Calculated properties

Calculations on Ba$_2$Pt$_4$ZnIn$_3$ (P$\bar{4}$m2) with DFT-r2SCAN yield a width of the energy range where the principal components of Re ε differ in sign of 0.00 eV and a mean imaginary part of the interband dielectric function from 800 to 2500 nm of 33. With DFT-r2SCAN, we obtain for Ca$_2$Cu$_3$Si$_2$ (C2/m) a width of the energy range where the principal components of Re ε differ in sign of 0.00 eV and a mean imaginary part of the interband dielectric function from 800 to 2500 nm of 27. With DFT-r2SCAN, we obtain for Sr$_3$Zn$_3$Al$_8$ (Immm) a width of the energy range where the principal components of Re ε differ in sign of 0.00 eV and a mean imaginary part of the interband dielectric function from 800 to 2500 nm of 45. Calculations on LaY$_4$Cu$_5$ (P4/mmm) with DFT-r2SCAN yield a width of the energy range where the principal components of Re ε differ in sign of 0.00 eV and a mean imaginary part of the interband dielectric function from 800 to 2500 nm of 30. With DFT-r2SCAN, we obtain for Co$_6$Ge$_2$P (P$\bar{6}$2m) a width of the energy range where the principal components of Re ε differ in sign of 0.00 eV and a mean imaginary part of the interband dielectric function from 800 to 2500 nm of 39. With DFT-r2SCAN, we obtain for BaCu$_3$Al$_2$ (Cmcm) a width of the energy range where the principal components of Re ε differ in sign of 0.00 eV and a mean imaginary part of the interband dielectric function from 800 to 2500 nm of 38. Calculations on La$_2$Au$_4$Ge$_3$Bi (P$\bar{4}$m2) with DFT-r2SCAN yield a width of the energy range where the principal components of Re ε differ in sign of 0.00 eV and a mean imaginary part of the interband dielectric function from 800 to 2500 nm of 38. Calculations on Ca2Pt2Zn3 (C2/m) with DFT-r2SCAN yield a width of the energy range where the principal components of Re ε differ in sign of 0.00 eV and a mean imaginary part of the interband dielectric function from 800 to 2500 nm of 39. With DFT-r2SCAN, we obtain for Sr$_2$Pt$_3$ (Immm) a width of the energy range where the principal components of Re ε differ in sign of 0.00 eV and a mean imaginary part of the interband dielectric function from 800 to 2500 nm of 26. With r²SCAN+rVV10, we obtain for scandium monochloride (R$\bar{3}$m) a width of the energy range where the principal components of Re ε differ in sign of 0.19 eV and a mean imaginary part of the interband dielectric function from 800 to 2500 nm of 4.4. With DFT-r2SCAN, we obtain for La7Sn3 (C2/m) a width of the energy range where the principal components of Re ε differ in sign of 0.00 eV and a mean imaginary part of the interband dielectric function from 800 to 2500 nm of 37. With DFT-r2SCAN, we obtain for BaRuIrP$_2$ (I$\bar{4}$m2) a width of the energy range where the principal components of Re ε differ in sign of 0.00 eV and a mean imaginary part of the interband dielectric function from 800 to 2500 nm of 7.4. With DFT-r2SCAN, we obtain for Y$_3$Mg$_2$Au$_3$Sn (Amm2) a width of the energy range where the principal components of Re ε differ in sign of 0.00 eV and a mean imaginary part of the interband dielectric function from 800 to 2500 nm of 32. Calculations on V$_2$W$_7$ (P$\bar{3}$m1) with DFT-r2SCAN yield a width of the energy range where the principal components of Re ε differ in sign of 0.00 eV and a mean imaginary part of the interband dielectric function from 800 to 2500 nm of 34. Calculations on LaAg10Zn2 (Fmmm) with DFT-r2SCAN yield a width of the energy range where the principal components of Re ε differ in sign of 0.00 eV and a mean imaginary part of the interband dielectric function from 800 to 2500 nm of 58. Calculations on Sc4Ir3Pt (P4/mmm) with DFT-r2SCAN yield a width of the energy range where the principal components of Re ε differ in sign of 0.00 eV and a mean imaginary part of the interband dielectric function from 800 to 2500 nm of 46. With DFT-r2SCAN, we obtain for Y$_4$RhSe$_3$ (Cmmm) a width of the energy range where the principal components of Re ε differ in sign of 0.00 eV and a mean imaginary part of the interband dielectric function from 800 to 2500 nm of 15. With DFT-r2SCAN, we obtain for CaPt$_2$Al$_3$ (P6/mmm) a width of the energy range where the principal components of Re ε differ in sign of 0.00 eV and a mean imaginary part of the interband dielectric function from 800 to 2500 nm of 52. Calculations on Pt$_2$AuAl$_4$ (C2/m) with DFT-r2SCAN yield a width of the energy range where the principal components of Re ε differ in sign of 0.10 eV and a mean imaginary part of the interband dielectric function from 800 to 2500 nm of 29. With DFT-r2SCAN, we obtain for Ba$_2$Pt$_3$ZnGa$_4$ (P$\bar{4}$m2) a width of the energy range where the principal components of Re ε differ in sign of 0.00 eV and a mean imaginary part of the interband dielectric function from 800 to 2500 nm of 36. Calculations on InHfSe$_2$ (R3m) with r²SCAN+rVV10 yield a width of the energy range where the principal components of Re ε differ in sign of 0.17 eV and a mean imaginary part of the interband dielectric function from 800 to 2500 nm of 17. With DFT-r2SCAN, we obtain for LaRhCuSn$_2$ (P4/nmm) a width of the energy range where the principal components of Re ε differ in sign of 0.00 eV and a mean imaginary part of the interband dielectric function from 800 to 2500 nm of 29. Calculations on NbVPd$_2$ (P4/mmm) with DFT-r2SCAN yield a width of the energy range where the principal components of Re ε differ in sign of 0.00 eV and a mean imaginary part of the interband dielectric function from 800 to 2500 nm of 53. With DFT-r2SCAN, we obtain for YMg$_5$Ag (Cmcm) a width of the energy range where the principal components of Re ε differ in sign of 0.00 eV and a mean imaginary part of the interband dielectric function from 800 to 2500 nm of 61. With DFT-r2SCAN, we obtain for BaLa2MgRu (P4/mmm) a width of the energy range where the principal components of Re ε differ in sign of 0.00 eV and a mean imaginary part of the interband dielectric function from 800 to 2500 nm of 32. Calculations on Mg$_3$Pd$_4$Zn$_4$ (I4/mmm) with DFT-r2SCAN yield a width of the energy range where the principal components of Re ε differ in sign of 0.00 eV and a mean imaginary part of the interband dielectric function from 800 to 2500 nm of 34. Calculations on Ba$_2$Sr (Immm) with DFT-r2SCAN yield a width of the energy range where the principal components of Re ε differ in sign of 0.00 eV and a mean imaginary part of the interband dielectric function from 800 to 2500 nm of 23. With DFT-r2SCAN, we obtain for Mg$_3$Pt$_4$In$_4$ (Immm) a width of the energy range where the principal components of Re ε differ in sign of 0.00 eV and a mean imaginary part of the interband dielectric function from 800 to 2500 nm of 55. Calculations on Y3Rh4Ge4 (Immm) with DFT-r2SCAN yield a width of the energy range where the principal components of Re ε differ in sign of 0.00 eV and a mean imaginary part of the interband dielectric function from 800 to 2500 nm of 40. With DFT-r2SCAN, we obtain for LiTaH4 (P4/mmm) a width of the energy range where the principal components of Re ε differ in sign of 0.00 eV and a mean imaginary part of the interband dielectric function from 800 to 2500 nm of 15. With DFT-r2SCAN, we obtain for CaLa$_5$In$_6$ (Cmmm) a width of the energy range where the principal components of Re ε differ in sign of 0.00 eV and a mean imaginary part of the interband dielectric function from 800 to 2500 nm of 34. With DFT-r2SCAN, we obtain for ScRh$_4$Zn$_8$ (I4/mmm) a width of the energy range where the principal components of Re ε differ in sign of 0.00 eV and a mean imaginary part of the interband dielectric function from 800 to 2500 nm of 25.